r²SCAN on r²SCAN+rVV10 geometries run on bare CoSi2(111) slab whose topmost trilayer is Si–Co–Si, surface Co atom (bonded to 6 Si, and to Cl and W of the adsorbate; 0.5 Å below the adsorbate-free surface's top heavy atom) beside reacted WOCl4 (split into Cl2OW (on Co and Si), Cl (on Si) and Cl (on Co and Si)), 0.91 nm⁻² coverage (remark: other products may be lower) finished: Q_Bader of Co (ground state) = -0.59 e, Bader charge on core-ionised Co, counting the hole's positive charge = -0.39 e